{"formula": "C2H3K2O5P", "sg": "P21/c, No. 14", "xc": "r²SCAN+rVV10", "phonon free energy at 50 K [meV per atom]": 141, "phonon free energy at 100 K [meV per atom]": 139, "phonon free energy at 200 K [meV per atom]": 130, "phonon free energy at 298 K [meV per atom]": 116, "phonon free energy at 600 K [meV per atom]": 45, "phonon free energy at 1000 K [meV per atom]": -94}
{"formula": "Sb1 Sc2 Te1", "sg": "P63/mmc, No. 194", "xc": "r²SCAN+rVV10", "phonon free energy at 50 K [meV per atom]": 28, "phonon free energy at 100 K [meV per atom]": 23, "phonon free energy at 200 K [meV per atom]": 3, "phonon free energy at 298 K [meV per atom]": -29, "phonon free energy at 600 K [meV per atom]": -171, "phonon free energy at 1000 K [meV per atom]": -417}